{"compound": "ruthenium (0001) bearing a complete H adlayer in the fcc positions", "system": "Si atom (in I3Si; bonded to 3 I, and to Ru of the surface) of reacted SiI4 (split into I3Si (on Ru) and I (on Ru)), at a coverage of 0.99/nm²", "method": "r²SCAN+rVV10", "remark": "other products may be lower", "Si-I bond length (min) [angstrom]": 2.50, "longest Si–I bond [angstrom]": 2.51, "Si–Ru bond length to the surface [angstrom]": 2.41, "Δz above the uppermost heavy atom of the adsorbate-free surface [angstrom]": 2.7}